Computed values

gaseous SnH2Cl⁻, singlet, anion of: chlorodihydridotin by ωB97X-D3(BJ) -> ZPE 0.334 eV
isolated neutral He–Ti atom pair, lowest state found, referenced to the free atoms by scalar-relativistic ωB97M-V (remark: not checked against measurements) -> interatomic potential at 0.25 Å 717.0 eV, interatomic potential at 0.3 Å 485.8 eV, interatomic potential at 0.35 Å 337.2 eV, interatomic potential at 0.4 Å 239.5 eV, interatomic potential at 0.45 Å 174.1 eV, interatomic potential at 0.5 Å 129.5 eV
gaseous NiOCl, name: chlorooxonickel by r²SCAN-D4//ωB97X-D3(BJ) (remark: not checked against measurements; lacks the spin-orbit correction) -> adiabatic IE with rearrangement upon ionization 11.24 eV
aqueous cleavage of the Al-O bond of [C2H8AlO8]⁺ (SMILES O=C1[O][Al+:1](<-[OH2])(<-[OH2])(<-[OH2])(<-[OH2:2])[O]C1=O, between its mapped atoms) by water, extra explicit H2O: 3, medium: pure water, reaction: water exchange by ωB97M-V/SMD//B3LYP-D4 (remark: this method missed its lab check; ωB97M-V's barriers on metals are below measured ones) -> largest free energy barrier at 25 °C measured from the reactants or any preceding minimum 37.8 kJ/mol, log10 of the pseudo-first-order Eyring rate constant per bond in s⁻¹ at 25 °C in pure water 6.2
beta-Si3N4 (P63/m), P on Si's site next to a vacancy of N, charge -1, spin 1/2, on the N site with 3 Si at a mean 1.74 Å, about C1 symmetry, nucleus: Si with 4 N at 1.72 to 1.74 Å, 5.4 Å from the atom with the most spin by DD-PBE0 on HSE06 geometries (remark: this charge is never the stable one; the isotropic part lacks core polarization) -> ²⁹Si Fermi contact term -30.3 MHz, silicon-29 dipolar hyperfine coupling constant (A∥ − A_iso)/2 -1.61 MHz
amorphous 3:1:1 indium-gallium-zinc oxide, O atom (bonded to 3 In and 1 Zn at 2.02 to 2.28 Å), defect-free quenched configuration #3 by r2SCAN meta-GGA (remark: such values missed their lab check; a learned potential made the glass) -> nuclear quadrupole coupling constant C_Q of ¹⁷O -2.11 MHz, quadrupole asymmetry parameter η 0.14
SiH₄ adsorbed on the Si-terminated TiSi(210) surface (b < c < a) by RPBE//rev-vdW-DF2 (remark: the same calculation in rev-vdW-DF2 missed its lab check) -> E_ads (negative if bound) -0.48 eV
amorphous 5:1:3 indium-gallium-zinc oxide, O atom (bonded to 4 In; 3.06 Å from the defect) at an O vacancy holding two H (charge 0; as two H on metals; the missing O was bonded to 3 In and 1 Ga; nearest metals Ga at 1.9 Å, In at 2.3 Å, In at 2.3 Å, In at 2.4 Å and In at 3.5 Å) by HSE06 on r²SCAN geometries (remark: such values missed their lab check; a learned potential made the glass) -> nuclear quadrupole coupling constant C_Q of ¹⁷O -2.29 MHz
gas-phase dissociative electron attachment e⁻ + MoO2(OiPr) → MoO2⁻ + OiPr by r²SCAN-D4//ωB97X-D3(BJ) (remark: not checked against measurements) -> thermochemical reaction threshold ΔE(0 K) 2.52 eV
Ru(Me-amd) adsorbed on Ru(10-15), Me-amd: N,N'-dimethylacetamidinate by rev-vdW-DF2 (remark: this method missed its lab check) -> formation energy taking Ru(s), CH₄(g), NH₃(g) and H₂(g) as the reference states 2.50 eV
a-In-Ga-O (In:Ga = 1:2) containing an H_i defect, mean over samples by HSE06 (relaxed in HSE06) + transition-state theory with r²SCAN prefactors (remark: a learned potential made the glass; the activation energy is too high, to judge by measurements) -> log D (base 10, D in cm²/s) at 100 °C with E_F pinned at the CBM and trapping in the -1 charge state -19.5, log D (base 10, D in cm²/s) at 200 °C with E_F pinned at the CBM and trapping in the -1 charge state -15.6, log D (base 10, D in cm²/s) at 300 °C with E_F pinned at the CBM and trapping in the -1 charge state -13.1, log D (base 10, D in cm²/s) at 400 °C with E_F pinned at the CBM and trapping in the -1 charge state -11.4
H₃O⁺-assisted hydrolysis of SiF₃–OSi(OSiH₃)₃ (a cluster mimicking SiO₂) at the Si–O bond in water, associative pathway, 3 additional explicit waters, etchant concentration 1 mol/L by LC-ωPBE-D3(BJ)/SMD//B3LYP-D4 (remark: this method missed its lab check; the change with temperature is unreliable; probably too high, as the hydronium must stay beside the bond) -> log10 of the Eyring rate constant per bond (s⁻¹) at 80 °C and 1 M etchant 1.0, log10 of the Eyring rate constant per bond (s⁻¹) at 160 °C and 1 M etchant 1.0
wurtzite AlN (No. 186), carbon dopant on a nitrogen site, charge state q = 0, spin S = 1/2, defect density 1×10²⁰ cm⁻³ by HSE06 (partly with r²SCAN force constants) + T-matrix and Boltzmann transport (remark: the same calculation in r2SCAN missed its lab check; leaves out scattering by the defect's spin or reorientation; from a small supercell, whose images affect the defect strongly) -> lattice thermal conductivity perpendicular to the c axis at 300 K 154 W/(m·K), lattice thermal conductivity along the c axis at 300 K 148 W/(m·K)
isolated neutral Ar–W atom pair, lowest electronic state obtained, classical binary collision, repulsive part of the potential only, energy in the centre-of-mass frame by scalar-relativistic r²SCAN (remark: not checked against measurements) -> transport cross section at 100 eV 4.29 Å², transport cross section at 300 eV 2.62 Å², transport cross section at 1000 eV 1.41 Å², transport cross section at 3000 eV 0.725 Å²
the reactant complex of the gas-phase oxidative addition NiCl2 + Si2H6 → Ni(SiH3)2Cl2, triplet by ωB97M-V//ωB97X-D3(BJ) (remark: not checked against measurements) -> relative enthalpy at 298 K (vs. separated reactants) -35.9 kJ/mol
adsorbed HI on amorphous Al₂O₃ at an OH coverage of 7.2 groups per nm², coverage 0.90 per nm², reacted: split into I (unbound) and H (on O), 1 I-H bond opened by r²SCAN+rVV10 (remark: not checked against measurements; one small patch, and a learned potential made the glass; the surface is metastable, as it has a lower form; other products may be lower) -> E_ads for reactive adsorption from the gas phase (negative if exothermic) -1.45 eV
gas-phase dissociative electron attachment e⁻ + GaH(NMe2)2 → Ga(NMe2)2 + H⁻ by r²SCAN-D4//ωB97X-D3(BJ) (remark: not checked against measurements) -> thermochemical reaction threshold ΔE(0 K) 2.66 eV
gas-phase electron-impact dissociative ionization e + NCO → CO⁺ + N + 2e, parent molecule: the neutral radical of the isocyanato ligand by CCSD(T)//ωB97X-D3(BJ) (remark: not checked against measurements) -> thermochemical reaction threshold ΔE(0 K) 16.24 eV
the reaction Cu(acac)2* → Cu(acac)* + acac* on Al-terminated θ-CuAl2(001) precovered with 10.9 O per nm², 1.83 nm² cell, acac: acetylacetonate by RPBE//rev-vdW-DF2 (remark: the layer has a lower arrangement that the search missed; the surface itself rearranges; counts from the reactant's rearranged layer; the top may be too high, as its layer is in a higher form than the reactant's; only an estimate, as no saddle converged; further bonds break past the saddle) -> TS energy vs. gas-phase reactant -0.69 eV
bare tungsten(110), reaction Et2S2 → C2H5S* + C2H5S* (Et2S2 = diethyl disulfide), 1.13 nm² supercell, gas pressure 10 Pa by transition-state theory on r²SCAN+rVV10 (remark: this method missed its lab check on sticking probabilities; a lower, reacted state exists; an upper limit; no saddle was found) -> lg of the reactive collision probability at the surface at 250 °C 0.0
dissociative electron attachment to gas-phase SnH₂I yielding SnHI⁻ + H by ωB97M-V//ωB97X-D3(BJ) (remark: not checked against measurements) -> thermochemical reaction threshold ΔE(0 K) 0.04 eV
4-layer MoSe₂ nanosheet with mixed stacking (AbA BcB CbC BaB), stacking sequence read from the bottom up, capital letters denote anions by r²SCAN+rVV10 -> van der Waals gap between the facing atomic planes of layers 1 and 2 from the bottom 3.254 Å, van der Waals gap between the facing atomic planes of layers 2 and 3 from the bottom 3.249 Å, van der Waals gap between the facing atomic planes of layers 3 and 4 from the bottom 3.255 Å
amorphous Ta2O5 with 4.7 OH per nm², reaction O-H* + HfCp(OMe)3 → O-Hf(OMe)3* + CpH (HfCp(OMe)3 = (cyclopentadienyl)trimethoxohafnium), 1.27 nm² cell, gas at 10 Pa by transition-state theory on r²SCAN+rVV10 (remark: this method missed its lab check on sticking probabilities; includes a rearrangement of the surface; one patch of a glass that a learned potential made; the slab has a lower form; with estimated vibrations) -> log₁₀ of the Arrhenius prefactor for the surface reaction starting from the adsorbed state, in s⁻¹, at 250 °C 14.2, log10 of the rate constant from the adsorbed state in s⁻¹ at 250 °C 3.8
isolated neutral Se–Os atom pair, lowest-energy state found, separate α and β spatial orbitals by scalar-relativistic r²SCAN -> net number of unpaired spins at a separation of 1.4 Å 0.00, net number of unpaired spins at a separation of 1.5 Å 0.00, net number of unpaired spins at a separation of 1.6 Å 0.00, net number of unpaired spins at a separation of 1.8 Å 2, net number of unpaired spins at a separation of 2 Å 4
B_Si at a Si dangling-bond site backed by three C atoms near the SiO₂/4H-SiC{0001} interface, in the 4H-SiC, 0.8 Å away from interface 1 with SiO₂, Si face (0001) by HSE06 hybrid DFT (remark: one site in one model; one charge is only metastable; this method missed its lab check) -> (0/-1) charge transition level above the VBM of 4H-SiC 3.23 eV, (-1/-2) charge transition level above the VBM of 4H-SiC 3.83 eV
Rh(CH₂CHCH₂)* + O* -> Rh(CH₂CHCH)* + OH* on Rh (111) by harmonic transition-state theory on rev-vdW-DF2 (remark: this method missed its lab check on barriers) -> 200 °C forward rate constant per site at unit coverages, log10(k/s⁻¹) -0.2, 300 °C forward rate constant per site at unit coverages, log10(k/s⁻¹) 2.0, 400 °C forward rate constant per site at unit coverages, log10(k/s⁻¹) 3.6, log10 k_b (s⁻¹ per site, unit coverages) at 300 °C 2.9
TiN(111) with 1 ML NH on the next N sites and adsorbed MoO₂Cl₂, not dissociated, surface concentration 1.08E14 cm-2 by r²SCAN+rVV10 (remark: not checked against measurements; an idealized termination) -> adsorption energy E_ads (negative = exothermic) -1.15 eV
gaseous MoF3 by PBE0-D3(BJ) -> E(BS doublet) − E(quartet) 64.4 kJ/mol
Σ3 (110)/(114) [1-10] asymmetric tilt grain boundary in copper, fcc phase by LAK + Landauer transport (remark: the same calculation in r2SCAN missed its lab check) -> area-specific resistance 0.100 fΩ m², mean electron reflection probability for incidence from the (110) grain 11.9 %, mean electron reflection probability for incidence from the (114) grain 8.76 %, Landauer conductance divided by cross-sectional area 1.031 ×10¹⁵ S/m²
adlayer of Cp on Mo/Si-terminated tetragonal MoSi2(110), slab cell with a surface area of 1.25 nm² by RPBE//rev-vdW-DF2 (remark: not checked against measurements) -> ΔE_f per adsorbate at 0.8 nm^-2 vs. CH₄(g) and H₂(g), mean 6.56 eV, ΔE_f per adsorbate at 1.6 nm^-2 vs. CH₄(g) and H₂(g), mean 6.75 eV, ΔE_f per adsorbate at 2.4 nm^-2 vs. CH₄(g) and H₂(g), mean 6.77 eV, ΔE_f per adsorbate at 3.2 nm^-2 vs. CH₄(g) and H₂(g), mean 6.99 eV, ΔE_f per adsorbate at 4.0 nm^-2 vs. CH₄(g) and H₂(g), mean 7.25 eV, ΔE_f per adsorbate at 4.8 nm^-2 vs. CH₄(g) and H₂(g), mean 7.58 eV
[Cd(C₆H₅N₃)(H₂O)₅]²⁺ in aqueous solution, octahedral, singlet, ligand bound by 1 ring N, protonated at ring N; ligand, in any protonation state: benzotriazole by B3LYP-D4/C-PCM with no outer waters -> max. harmonic vib. freq. 3828 cm^-1
Cu3Au-type TiIr₃, single-crystalline, specularity parameter p = 0, average over crystal orientations by r²SCAN+SOC + a Boltzmann size-effect model (remark: not checked against measurements; its bulk resistivity comes from a calculation that missed its lab check) -> resistivity at 295 K for a film thickness of 5 nm 22.8 μΩ·cm, resistivity at 295 K for a film thickness of 10 nm 18.5 μΩ·cm, resistivity at 295 K for a film thickness of 20 nm 16.3 μΩ·cm, resistivity at 295 K for a film thickness of 50 nm 14.9 μΩ·cm